Calculated properties

Q: What does RPBE//rev-vdW-DF2 give for the reaction Hf(N(CH3)2)3Cp(g) + 13/2 SiH2I2(g) → HfSi(s) + SiI4(g) + 4 C2H4(g) + 9/2 SiI2(g) + 3 HCN(g) + 17/2 H2(g) (remark: this method missed its lab check, putting depositions too far uphill)?
A: The electronic reaction energy is 11.86 eV, the reaction free energy with each gas at 1 bar (200 °C) is 1.63 eV, the reaction free energy with each gas at 1 bar (300 °C) is -0.24 eV and the reaction free energy with each gas at 1 bar (400 °C) is -2.10 eV.

Task: estimate the optB88-vdW//rev-vdW-DF2 result for the reaction ZrSi2(s) + SiCl4(g) → 3 Si(s) + ZrCl4(g) (remark: this method missed its lab check, putting depositions too far uphill).
Answer: electronic reaction energy -0.98 eV, reaction free energy with each gas at 1 bar (200 °C) -1.11 eV, reaction free energy with each gas at 1 bar (300 °C) -1.14 eV and reaction free energy with each gas at 1 bar (400 °C) -1.17 eV

Task: estimate the optB88-vdW//rev-vdW-DF2 result for the reaction Ru(dmpd)2(g) + 7/3 H2O(g) → Ru(s) + 11/6 Hdmpd(g) + 7/6 CO2(g) + 7/3 H2(g) (Hdmpd: 2,4-dimethyl-1,3-pentadiene, dmpd: 2,4-dimethylpentadienyl) (remark: this method missed its lab check, putting depositions too far uphill).
Answer: electronic reaction energy -0.12 eV, reaction free energy with each gas at 1 bar (200 °C) -2.11 eV, reaction free energy with each gas at 1 bar (300 °C) -2.44 eV and reaction free energy with each gas at 1 bar (400 °C) -2.77 eV

Task: estimate the optB88-vdW//rev-vdW-DF2 result for the reaction Co(iPr-amd)2(g) + Si2Cl6(g) → CoSi2(s) + 6 C2H4(g) + 4 HCN(g) + 6 HCl(g) (iPr-amd: N,N'-diisopropylacetamidinate) (remark: this method missed its lab check, putting depositions too far uphill).
Answer: electronic reaction energy 14.84 eV, reaction free energy with each gas at 1 bar (200 °C) 3.01 eV, reaction free energy with each gas at 1 bar (300 °C) 0.86 eV and reaction free energy with each gas at 1 bar (400 °C) -1.27 eV

Q: What does optB88-vdW//rev-vdW-DF2 give for the reaction Cu(hfac)2(g) + [AlI3]2(g) + 21/2 H2(g) → CuAl(s) + Al(hfac)I2(g) + CH3CCH(g) + C2H4(g) + 2 H2O(g) + 6 HF(g) + 4 HI(g) (hfac: hexafluoroacetylacetonate) (remark: this method missed its lab check, putting depositions too far uphill)?
A: The electronic reaction energy is -0.79 eV, the reaction free energy with each gas at 1 bar (200 °C) is -2.73 eV, the reaction free energy with each gas at 1 bar (300 °C) is -3.34 eV and the reaction free energy with each gas at 1 bar (400 °C) is -3.91 eV.

Q: What does RPBE//rev-vdW-DF2 give for the reaction 2 MoOCl4(g) + 9/4 (CH3)3CNH2(g) → Mo2N(s) + CH3C(CH2)CH3(g) + 5/4 CH3C(CH2)NH2(g) + 3/4 CO2(g) + 1/2 CO(g) + 8 HCl(g) (remark: this method missed its lab check, putting depositions too far uphill)?
A: The electronic reaction energy is 5.35 eV, the reaction free energy with each gas at 1 bar (200 °C) is -0.49 eV, the reaction free energy with each gas at 1 bar (300 °C) is -1.51 eV and the reaction free energy with each gas at 1 bar (400 °C) is -2.53 eV.